Formula, Symmetry, Case, Functional, Remark, Result
GaRhSe3, -, "substitutional Sn impurity at the Ga site in a sheet, 1 in every 4 substituted", HSE06, "doubtful: a missing or small moment may come from starting with too little spin, or none", calculated max. energy gap near E_F 0.753 eV; total spin magnetic moment of the cell 0.000 μ_B; largest single-site spin moment (m_max) 0.000 μ_B
CuOSc3 (110) surface, "Cmcm, no. 63", thickness t = 6.3 Å, HISS, doubtful: it includes the strain energy of another functional's geometry, surface formation energy 1.47 J/m2
Co3Ga2Al, P4/mmm, "(110) surface, 8.0 Å film", r2SCAN+rVV10, -, electronic density of states near the Fermi level (within about 0.2 eV) 0.643 states/eV per atom
Ba2Pt4InSn, P-3m1, "(10-10) surface, 12.0 Å film", r²SCAN, -, workfunction 3.50 eV
MgIrZn2, I4/mmm, "(100) surface, 3.8 Å film", r2SCAN+SOC, -, workfunction 3.14 eV
In3GaN4, R-3m, -, r²SCAN, -, calculated max. energy gap near E_F 0.761 eV; calculated E_gap (HOMO-LUMO) 0.761 eV
NPSc2, "P4/mmm, no. 123", -, PET-OMat-S (machine-learned potential), -, incompressibility 128 GPa
As6Ga5In2Sb, "R3m, no. 160", "neutral Ga on the As site (site 4 of 6), periodic cell with 42 atoms", PBEsol, doubtful: it relaxed to a cell whose proportions differ from the given one's by over 8%, total spin magnetic moment of the cell 0.153 μ_B; largest single-site spin moment (m_max) 0.017 μ_B
MgRh4Zr3 (11-20) surface, "R-3m, no. 166", thickness t = 9.1 Å, r²SCAN, -, electronic density of states near the Fermi level (within about 0.2 eV) 0.563 states/eV per atom
In2Te, C2/m, "(001) surface, 12.6 Å film", optB88-vdW, doubtful, workfunction 4.41 eV
As2GaIn5P4, "P-4m2, no. 115", -, PBEsol, -, calculated max. energy gap near E_F 0.246 eV; calculated E_gap (HOMO-LUMO) 0.246 eV
AuNi2Sc, "P4/mmm, no. 123", "neutral Au on the Ni site, 32 atoms per supercell, pure elements as reference", HSE06, doubtful: it includes the strain energy of another functional's geometry, formation enthalpy 0.71 eV
V5RhPt4, P4/mmm, -, r²SCAN, -, a-axis length 2.688 Å; c 19.22 Å; mass density 13.61 g/cm^3; mean distance to the closest neighbouring atom 2.673 Å; minimum distance between any two atoms 2.640 Å
AlAsGaP (11-20) surface, "P3m1, no. 156", thickness t = 7.8 Å, PBEsol, -, surface formation energy 0.73 J/m2
PtSe8Sn2Ta, "P3m1, no. 156", -, MS1, -, electronic density of states near the Fermi level (within about 0.4 eV) 0.196 states/eV per atom
Ag2Ge2LaSr (11-20) surface, "P-3m1, no. 164", thickness t = 9.1 Å, r2SCAN+SOC, -, electronic density of states near the Fermi level (within about 0.2 eV) 0.638 states/eV per atom
orthorhombic Ga2Se3, -, "substitutional Al impurity at the Ga site, 1 in every 18 substituted", r2SCAN+rVV10, -, substitutional energy -0.74 eV
ordered Hg0.2Zn0.8Te (100) surface, "I-4m2, no. 119", thickness t = 6.5 Å, HSEsol, -, calculated lowest direct band-gap energy E_dir 2.065 eV
Cl5Cs2In, "I4mm, no. 107", -, r²SCAN, -, C44 6.02 GPa; ν_H 0.311; longitudinal acoustic velocity (polycrystalline average) 2.356 km/s; transverse acoustic velocity v_T in polycrystalline form 1.235 km/s; Θ_D (elastic) 124.0 K
inverse perovskite OSnYb3, -, "substitutional Bi impurity at the Sn site, 1 in every 8 substituted", PBEsol, doubtful, electronic density of states near the Fermi level (within about 0.4 eV) 6.142 states/eV per atom
Al3Ge2Sc3Zn, "P-62m, no. 189", -, MACE-MPA-0 (machine-learned potential), -, incompressibility 90 GPa
Bi-I, -, -, rSCAN, doubtful, electronic density of states near the Fermi level (within about 0.4 eV) 0.143 states/eV per atom
double perovskite La2NiO6Ru (010) surface, -, thickness t = 11.3 Å, HSE06, -, calculated E_g 1.88 eV
Cu3HfZr (010) surface, "Cmcm, no. 63", thickness t = 12.6 Å, PBEsol, -, surface formation energy 1.94 J/m2
PPd8Zn2, "P4/mmm, no. 123", "substitutional Cd impurity at the Zn site, 1 in every 8 substituted", r2SCAN+D3(BJ), -, substitutional energy 0.14 eV
CoNiZnGe, F-43m, "neutral Ge-on-Ni antisite, 32-atom cell, from the pure elements", PET-OMat-S (machine-learned potential), -, formation enthalpy 2.42 eV
AgPd2Sc, "P4/mmm, no. 123", "neutral Sc monovacancy, 32 atoms per supercell, pure elements as reference", r²SCAN, -, formation enthalpy 2.45 eV
Ga2SSeTe (010) surface, "Cm, no. 8", thickness t = 3.9 Å, r²SCAN, -, electron affinity χ 3.37 eV
NiSe, "R-3m, no. 166", "2D form, 4 layers thick", r2SCAN+D3(BJ), -, mean distance to the closest neighbouring atom 2.300 Å; height difference Δz between the highest and lowest atoms 21.27 Å; average interlayer spacing 6.022 Å
BaSrAgB2S6, Cm, -, PET-OMAD-S (machine-learned potential), -, atomic volume 21.5 Å^3/atom
Sc2As, P-62m, -, MS-PBEl, -, atomic volume 20.3 Å^3/atom
HgSTe4Zn4, "Cm, no. 8", "neutral Zn monovacancy (next to 1 S), 30 atoms per supercell, pure elements as reference", PBEsol, doubtful, formation enthalpy 2.28 eV